{"formula": "YTeI", "sg": "P4/nmm", "xc": "HSEsol", "computed smallest direct gap [eV]": 1.728}
{"formula": "ReBa2H7", "sg": "Cm", "xc": "DFT-HSE06", "computed smallest direct gap [eV]": 2.611}
{"formula": "GaNaS2", "sg": "I-42d", "xc": "rVV10", "computed smallest direct gap [eV]": 2.520}
{"formula": "Zn5S3Te2", "sg": "C2", "case": "ε = +3% along [010], all other strain components zero", "xc": "DFT-HSE06", "computed smallest direct gap [eV]": 2.300, "energy relative to the unstrained cell [meV/atom]": 5.529, "uniaxial stress, positive in tension [GPa]": 2.511}
{"formula": "Ti2Sn2PtS10", "sg": "P-3m1", "case": "on the lattice of Zr2Sn2PtS10", "xc": "DFT-HSE06", "computed smallest direct gap [eV]": 1.071}
{"formula": "AlGaSSe2", "sg": "Cc", "xc": "DFT-HSE06", "computed smallest direct gap [eV]": 3.234}
{"formula": "YSF", "sg": "P-6m2", "xc": "DD-RSH-CAM", "computed smallest direct gap [eV]": 3.223}
{"formula": "ZrSn2S3Se3", "sg": "P3m1", "xc": "HSE06+D3(BJ)", "computed smallest direct gap [eV]": 1.579}